{"compound": "cubic BaPdIn(110) slab", "space_group": "P2_13", "system": "slab thickness = 10.1 Å", "method": "DFT (LDA)", "remark": "doubtful: it includes the strain energy of another functional's geometry", "surface energy [J/m²]": 0.67}
{"compound": "K4Cu2SbBi", "space_group": "Amm2", "method": "DFT (PBEsol)", "mean electron mass [electron masses]": 0.28}
{"compound": "monoclinic LaAuS2", "space_group": "Pc", "system": "As-for-S substitution (next to 2 Au), 1 out of 16", "method": "optB88-vdW", "remark": "doubtful: it includes the strain energy of another functional's geometry", "substitution energy [eV]": 2.02}
{"compound": "CrCo2Zn2", "space_group": "I4/mmm", "method": "r²SCAN+rVV10", "density of states within about 0.4 eV of the Fermi level [states/eV per atom]": 0.672}
{"compound": "cubic TaTcIrAl(110) slab", "space_group": "F-43m", "system": "slab thickness = 8.7 Å", "method": "DFT (LDA)", "density of states within about 0.2 eV of the Fermi level [states/eV per atom]": 0.588}
{"compound": "TiPtGe2", "space_group": "Pmc21", "system": "(010) surface, 12.9 Å film", "method": "DFT (r2SCAN)", "surface energy [J/m²]": 1.41}
{"compound": "ZrV2O7", "space_group": "Pa-3", "system": "Ga substituting for Zr, 1 in 4", "method": "DFT (r2SCAN)", "lattice constant a [Å]": 8.814, "mean distance from the doped site to its 6 nearest neighbours [Å]": 1.946, "change in volume per atom [%]": -3.307}
{"compound": "Nb3Pd", "space_group": "Cmmm", "system": "(010) surface, 6.6 Å film", "method": "DFT (PBEsol)", "surface energy [J/m²]": 2.42}
{"compound": "MnIrCl6", "space_group": "C2", "method": "HLE17", "net moment [μB per atom]": 0.50}
{"compound": "monoclinic YPd4P2", "space_group": "C2/m", "system": "Ni-for-Pd substitution (site 2 of 2), 1 out of 16", "method": "DFT (PBEsol)", "density of states within about 0.4 eV of the Fermi level [states/eV per atom]": 0.422}
{"compound": "monoclinic HfTiMo2N4", "space_group": "C2/m", "method": "DFT (PBEsol)", "energy of formation [eV per atom]": -1.07}
{"compound": "orthorhombic ScSbTe3(010) slab", "space_group": "Pnma", "system": "slab thickness = 8.4 Å", "method": "BEEF-vdW", "ionization potential [eV]": 5.21}
{"compound": "monoclinic Mg4Cd4Zn8AsTe15", "space_group": "Cm", "method": "hybrid DFT (HSE06)", "calculated widest gap near the Fermi level [eV]": 1.990, "calculated gap between filled and empty levels [eV]": 0.000}
{"compound": "monoclinic HgCd4S2Se3", "space_group": "Cm", "method": "Stillinger-Weber (force field)", "volume [Å³ per atom]": 26.6}
{"compound": "SrCa3Mg", "space_group": "Pm-3m", "system": "Li substituting for Mg, 1 in 6", "method": "PET-OMat-S (machine-learned potential)", "substitution energy [eV]": 0.21}
{"compound": "CuSO4", "space_group": "P-42c", "system": "neutral Cu vacancy, 24-atom cell, from the pure elements", "method": "DFT (r2SCAN)", "remark": "doubtful: it includes the strain energy of another functional's geometry", "defect formation energy [eV]": 1.58}
{"compound": "orthorhombic HgZnSSe(110) slab", "space_group": "P222_1", "system": "slab thickness = 8.1 Å", "method": "WC", "ionization potential [eV]": 5.68}
{"compound": "stannite Cu2HgSiTe4", "space_group": "I-42m", "system": "Pt substituting for Cu, 1 in 8", "method": "DFT (r2SCAN)", "lattice constant a [Å]": 6.140, "lattice constant c [Å]": 11.94, "mean distance from the doped site to its 4 nearest neighbours [Å]": 2.603, "change in volume per atom [%]": 0.408}
{"compound": "trigonal Ti2S3", "space_group": "P-31c", "system": "neutral S self-interstitial, supercell size: 40 atoms", "method": "GFN1-xTB (tight binding)", "density of states within about 0.4 eV of the Fermi level [states/eV per atom]": 2.273}
{"compound": "hexagonal YSeF", "space_group": "P6_3/mmc", "method": "hybrid DFT (HSE06)", "calculated band gap [eV]": 2.68}
{"compound": "monoclinic Fe2P2O7", "space_group": "C2/m", "system": "Si-for-P substitution, 1 out of 6", "method": "vdW-DF-cx", "net spin moment of the cell [μB]": 25, "largest spin moment on one atom [μB]": 3.755}
{"compound": "tetragonal InGaSe2", "space_group": "P4/mmm", "method": "HISS", "density of states within about 0.4 eV of the Fermi level [states/eV per atom]": 0.322}
{"compound": "hexagonal Sc2SbBi", "space_group": "P6_3/mmc", "system": "P-for-Sb substitution, doped with 25% phosphorus", "method": "DFT (r2SCAN)", "density of states within about 0.4 eV of the Fermi level [states/eV per atom]": 0.247}
{"compound": "cubic BaCaMgZn", "space_group": "F-43m", "system": "neutral antisite Ba on the Ca sublattice, supercell size: 32 atoms", "method": "DFT (PBEsol)", "density of states within about 0.4 eV of the Fermi level [states/eV per atom]": 0.829}
{"compound": "monoclinic CaZn3Ge2(001) slab", "space_group": "C2/m", "system": "slab thickness = 13.5 Å", "method": "PET-OMAD-S (machine-learned potential)", "surface energy [J/m²]": 0.56}
{"compound": "ZrAuZn2", "space_group": "F-43m", "system": "Cd substituting for Zn (next to 4 Au and 4 Zn), 1 in 16", "method": "BEEF-vdW", "remark": "doubtful: it includes the strain energy of another functional's geometry", "substitution energy [eV]": 0.19}
{"compound": "tetragonal YAg2Si2", "space_group": "I4/mmm", "system": "Ca-for-Y substitution, 1 out of 5", "method": "r²SCAN+rVV10", "density of states within about 0.4 eV of the Fermi level [states/eV per atom]": 0.220}
{"compound": "monoclinic La5YSb6(010) slab", "space_group": "C2/m", "system": "slab thickness = 20.4 Å", "method": "DFT (r2SCAN)", "mean distance to the nearest neighbour [Å]": 3.190, "distance between the film's outermost nuclei [Å]": 18.40, "shortest distance between two atoms [Å]": 3.124}
{"compound": "Hf2AuN", "space_group": "P63/mmc", "system": "Sb substituting for Au, 1 in 8", "method": "r²SCAN+D3(BJ)-ATM+SOC", "density of states within about 0.4 eV of the Fermi level [states/eV per atom]": 0.376}
{"compound": "tetragonal Mo2RuAl5", "space_group": "P4/mmm", "system": "Ag-for-Ru substitution, 1 out of 4", "method": "v2-sregTM", "density of states within about 0.4 eV of the Fermi level [states/eV per atom]": 0.591}
{"compound": "monoclinic Nb2S(100) slab", "space_group": "C2/m", "system": "slab thickness = 13.6 Å", "method": "DFT (r2SCAN)", "mean distance to the nearest neighbour [Å]": 2.558, "distance between the film's outermost nuclei [Å]": 11.55, "shortest distance between two atoms [Å]": 2.501}
{"compound": "SrIn2SnO6", "space_group": "R3", "system": "Ca substituting for Sr, 1 in 4", "method": "hybrid DFT (HSE06)", "calculated widest gap near the Fermi level [eV]": 3.081, "calculated gap between filled and empty levels [eV]": 3.081}